Computed values

Within DFT-PBEsol, lead metavanadate in #162 is found to have an elastic constant C33 of 113.1 GPa, an elastic constant C44 of 37.92 GPa, a Poisson's ratio (Hill average) of 0.336, a longitudinal speed of sound in a polycrystal of 5.122 km/s, a transverse speed of sound in a polycrystal of 2.544 km/s and an elastic Debye temperature of 366.4 K.
Sr2Rh3Al in R-3m was studied in DFT-PBEsol, where its elastic constant C33 equals 178.7 GPa, its elastic constant C44 equals 30.66 GPa, its Drude plasma energy (mean over directions) equals 3.767 eV, its Drude plasma energy (in the basal plane) equals 3.713 eV, its Drude plasma energy (along c) equals 3.873 eV and its resistivity times mean free path, ρλ (mean over directions) equals 17.69 10⁻¹⁶ Ω m².